Computed values

When the etch step (*O)2SnF2 + H2O(g) → (*O)SnF2(OH) + *OH (H2O breaking the Sn-O back bond; once the site has reacted with 1 HF; Sn in place of the reacting Si atom; the site also has a dative bond to *OH) on OH-terminated SiO2(101) (α-cristobalite, single silanols, 4.9 OH nm⁻²) (lateral cell size: 1.63 nm²) is calculated with r2SCAN+rVV10 (remark: the saddle covers only part of the step; charges from the smooth valence density), the transition-state Bader charge summed over all atoms of the incoming gas is 0.06 e.